Calculated properties

| compound | symmetry | system | theory | remark | E_f [eV] |
|---|---|---|---|---|---|
| tetragonal Sn3AgRh4Sr2 | P-4m2, No. 115 | neutral silver antisite on the rhodium site (site 2 of 3), 30-atom simulation cell, with respect to the elemental phases | WC | doubtful: it includes the strain energy of another functional's geometry | 0.92 |
| tetragonal Al5CuNi3Ir | P4mm, No. 99 | neutral aluminum antisite on the nickel site (next to 8 Al), 40-atom simulation cell, with respect to the elemental phases | OFR2 | doubtful: it includes the strain energy of another functional's geometry | 1.61 |
| trigonal Al3Pt2 | P-3m1, No. 164 | neutral platinum antisite on the aluminum site (11-fold site), Pt-rich limit, 45-atom supercell | HSE06 hybrid DFT | doubtful: it includes the strain energy of another functional's geometry | -0.34 |
| orthorhombic W14TaZr | Cmmm, No. 65 | neutral vacancy on the tungsten sublattice (site 6 of 6), 32-atom simulation cell, with respect to the elemental phases | GGA-PBEsol | - | 3.68 |
| trigonal Ga2PdY3Mg3 | P31m, No. 157 | neutral palladium antisite on the gallium site, 27-atom simulation cell, with respect to the elemental phases | DFT-LDA | doubtful: it includes the strain energy of another functional's geometry | 0.07 |
| tetragonal AlZnCuPd | P4mm, No. 99 | neutral aluminum antisite on the palladium site, 32-atom simulation cell, with respect to the elemental phases | GGA-PBEsol | doubtful | 1.55 |
| monoclinic Ni3GeSi2 | P2_1/m, No. 11 | neutral germanium antisite on the nickel site (next to 1 Ge, 4 Ni and 5 Si), 24-atom simulation cell, with respect to the elemental phases | TM | doubtful: it includes the strain energy of another functional's geometry | 3.28 |
| orthorhombic Sn3O4 (tritin tetroxide) | Pbam, No. 55 | neutral vacancy on the tin sublattice (6-fold site), Sn-rich limit, 42-atom supercell | rev-vdW-DF2 | doubtful: it includes the strain energy of another functional's geometry | 4.55 |
| rhombohedral ordered GeS0.5Te0.5 | R3m, No. 160 | neutral tellurium antisite on the germanium site (6-fold site), 28-atom simulation cell, with respect to the elemental phases | GGA-PBEsol | doubtful | 1.37 |
| trigonal ordered Hf1.5Zr1.5C2N | P-3m1, No. 164 | neutral vacancy on the zirconium sublattice (next to 3 C and 3 N), 36-atom simulation cell, with respect to the elemental phases | r²SCAN+D3(BJ)-ATM | - | 6.69 |
| monoclinic Al3Ga3P4As2 | Pm, No. 6 | neutral vacancy on the aluminum sublattice (site 3 of 3), 24-atom simulation cell, with respect to the elemental phases | MS1 | doubtful: it includes the strain energy of another functional's geometry | 4.92 |
| cubic GaRuMnTa | F-43m, No. 216 | neutral vacancy on the manganese sublattice, 32-atom simulation cell, with respect to the elemental phases | GGA-PBEsol | - | 0.80 |